Simulation summary

## Ba3Sr(O2)4 (Cmmm), element: O
an NMR calculation (GIPAW in r2SCAN-L) results
largest span of ¹⁷O's shielding: 204 ppm